[PBE0-D3(BJ)//ωB97X-D3(BJ)] IrI3⁺ formation from gas-phase IrI4 (e⁻ + IrI4 → IrI3⁺ + I + 2e⁻) (remark: not checked against measurements; includes a large, rough spin-orbit shift; a ground state's spin is unsure): thermochemical reaction threshold ΔE(0 K) = 10.03 eV
[ωB97M-V//ωB97X-D3(BJ)] dissociation of an isolated CH2FO molecule into HCHO and F⁻ upon capture of a free electron, parent molecule: fluoromethoxy radical (remark: not checked against measurements): thermochemical reaction threshold ΔE(0 K) = -1.43 eV
[B2GP-PLYP-D3(BJ)//ωB97X-D3(BJ)] the gas-phase dissociative ionization e⁻ + TaF5(py) → TaF4(py) + F⁺ + 2 e⁻, py: pyridine (remark: not checked against measurements): thermochemical reaction threshold ΔE(0 K) = 23.73 eV
[B2GP-PLYP-D3(BJ)//ωB97X-D3(BJ)] electron-induced dipolar dissociation of gaseous CH2(SiH3)2 into H⁻ and rearranged SiH3CH2SiH2⁺, parent molecule: 1,3-disilapropane (remark: not checked against measurements): thermochemical reaction threshold ΔE(0 K) = 9.91 eV
[B2GP-PLYP-D3(BJ)//ωB97X-D3(BJ)] CF⁺ formation from gas-phase FCN (e⁻ + FCN → CF⁺ + N + 2e⁻), parent molecule: cyanogen fluoride (remark: this method's mean absolute error is over its lab check's limit): thermochemical reaction threshold ΔE(0 K) = 16.45 eV
[B2GP-PLYP-D3(BJ)//ωB97X-D3(BJ)] gas-phase EI fragmentation pathway Al(CF3)Cl + e⁻ → [AlCl]⁺ + CF3 + 2e⁻ (remark: not checked against measurements): thermochemical reaction threshold ΔE(0 K) = 10.38 eV
[B2GP-PLYP-D3(BJ)//ωB97X-D3(BJ)] gas-phase ion-pair formation e⁻ + TaEtCl2 → TaEtCl⁺ (rearranged) + Cl⁻ + e⁻ (remark: not checked against measurements; a ground state's spin is unsure): thermochemical reaction threshold ΔE(0 K) = 8.18 eV
[CCSD(T)//ωB97X-D3(BJ)] gas-phase dissociative ionization e⁻ + ZrMe3 → ZrMe2 + CH3⁺ + 2 e⁻ (remark: not checked against measurements; a ground state's spin is unsure): thermochemical reaction threshold ΔE(0 K) = 13.03 eV
[B2GP-PLYP-D3(BJ)//ωB97X-D3(BJ)] gas-phase reaction e + SiClBr → SiBr + Cl⁺ + 2e (remark: not checked against measurements): thermochemical reaction threshold ΔE(0 K) = 17.21 eV
[PBE0-D3(BJ)//ωB97X-D3(BJ)] gas-phase DEA reaction BiCl3 + e⁻ → BiCl2⁻ + Cl (remark: not checked against measurements): thermochemical reaction threshold ΔE(0 K) = 0.73 eV
[PBE0-D3(BJ)//ωB97X-D3(BJ)] gas-phase dissociative ionization e⁻ + SiI(NMe2) → Si(NMe2)⁺ + I + 2 e⁻ (remark: not checked against measurements): thermochemical reaction threshold ΔE(0 K) = 9.57 eV
[r²SCAN-D4//ωB97X-D3(BJ)] gas-phase dissociative electron attachment e⁻ + BiMe3 → BiMe2 + CH3⁻ (remark: not checked against measurements): thermochemical reaction threshold ΔE(0 K) = 2.11 eV
[B2GP-PLYP-D3(BJ)//ωB97X-D3(BJ)] gas-phase EI fragmentation pathway CH2FCHF2 + e⁻ → [CHF2]⁺ + CH2F + 2e⁻, parent molecule: 1,1,2-trifluoroethane (remark: this method's mean absolute error is over its lab check's limit): thermochemical reaction threshold ΔE(0 K) = 12.59 eV
[B2GP-PLYP-D3(BJ)//ωB97X-D3(BJ)] the gas-phase dissociative ionization e⁻ + ZrCpBr2 → ZrCpBr + Br⁺ + 2 e⁻ (remark: not checked against measurements): thermochemical reaction threshold ΔE(0 K) = 16.22 eV
[B2GP-PLYP-D3(BJ)//ωB97X-D3(BJ)] gas-phase dissociative electron attachment e⁻ + Si(allyl)Cl3 → Si(allyl)Cl2 + Cl⁻ (remark: not checked against measurements): thermochemical reaction threshold ΔE(0 K) = 1.20 eV
[B2GP-PLYP-D3(BJ)//ωB97X-D3(BJ)] gas-phase ion-pair formation e⁻ + InMe2(nPr) → InMe(nPr)⁺ + CH3⁻ + e⁻ (remark: not checked against measurements): thermochemical reaction threshold ΔE(0 K) = 8.29 eV
[PBE0-D3(BJ)//ωB97X-D3(BJ)] the gas-phase dissociative electron attachment e⁻ + Al(Me-amd) → Al⁻ + Me-amd, Me-amd: N,N'-dimethylacetamidinato (remark: not checked against measurements): thermochemical reaction threshold ΔE(0 K) = 3.73 eV
[r²SCAN-D4//ωB97X-D3(BJ)] the gas-phase dissociative electron attachment e⁻ + GaEt2Cl → GaEtCl + C2H5⁻ (remark: not checked against measurements): thermochemical reaction threshold ΔE(0 K) = 3.10 eV
[r²SCAN-D4//ωB97X-D3(BJ)] the gas-phase dissociative electron attachment e⁻ + MnO2F → MnOF⁻ + O (remark: not checked against measurements; a ground state's spin is unsure): thermochemical reaction threshold ΔE(0 K) = 2.39 eV
[PBE0-D3(BJ)//ωB97X-D3(BJ)] gas-phase dissociative electron attachment e⁻ + V(NMe2)3 → V(NMe2)2⁻ + NMe2 (remark: not checked against measurements; a ground state's spin is unsure): thermochemical reaction threshold ΔE(0 K) = 2.59 eV
[PBE0-D3(BJ)//ωB97X-D3(BJ)] dipolar dissociation (DD) channel e⁻ + RhH(CO) → H⁻ + [Rh(CO)]⁺ + e⁻ (gas phase) (remark: not checked against measurements): thermochemical reaction threshold ΔE(0 K) = 9.91 eV
[r²SCAN-D4//ωB97X-D3(BJ)] gas-phase dissociative electron attachment e⁻ + ZrCl4(SMe2) → ZrCl3(SMe2)⁻ + Cl (remark: not checked against measurements; a ground state's spin is unsure): thermochemical reaction threshold ΔE(0 K) = 3.77 eV
[PBE0-D3(BJ)//ωB97X-D3(BJ)] gas-phase ion-pair formation e⁻ + MoCl3(OiPr) → MoCl3⁻ + OiPr⁺ (rearranged) + e⁻ (remark: not checked against measurements): thermochemical reaction threshold ΔE(0 K) = 6.59 eV
[r²SCAN-D4//ωB97X-D3(BJ)] the gas-phase dissociative ionization e⁻ + Te(SMe)2 → Te(SMe) + SMe⁺ + 2 e⁻ (remark: not checked against measurements): thermochemical reaction threshold ΔE(0 K) = 11.11 eV